Computed values

We ran r2SCAN meta-GGA on cubic Ag3Pt (Pm-3m, no. 221) (at 12 GPa) and found that its atomic volume is 15.5 Å³/atom.
We ran HSE06 hybrid DFT on CrTiCl5 (Immm) (remark: doubtful: it includes the strain energy of another functional's geometry) and found that its formation energy per atom is -1.51 eV per atom.
We ran HSE06 hybrid DFT on tetragonal Zn4SSe2Te (I-42m, no. 121) and found that its m_e* is 0.14 m₀.
We ran r2SCAN meta-GGA on orthorhombic WNbTaHfSi2 (Amm2, no. 38) and found that its atomic volume is 16.2 Å³/atom.